Within HSE06, the (010) surface of Bi2ZnF12 [P-1] (ending in half a plane of F over Bi, half a plane of F and Zn, from the bulk band edges) is found to have a CBM depth below vacuum of 8.05 eV.
A calcium vacancy in γ-Ca2SiO4 (position 4a, x/a = 0, y/b = 0, z/c = 0) was studied in HSE06, where its ε(2−/−) − E_v equals 1.55 eV and its E_c − ε(2−/−) equals 4.40 eV.
A substitutional chlorine impurity at the oxygen site in MoLa2O6 [I41/acd] (16e (0.24, 0, 0.25), under optimal growth conditions for forming this defect) was studied in r²SCAN with HSE06 band edges (remark: further charges may be stable), where its defect formation energy ΔH_D,q (q = +1, E_F = E_V) equals -0.80 eV.
Within r²SCAN with HSE06 band edges, a nickel interstitial defect in MgO [Fm-3m] (under the most favorable growth conditions for the defect) (remark: further charges may be stable) is found to have a formation energy with the Fermi level at midgap of 7.33 eV.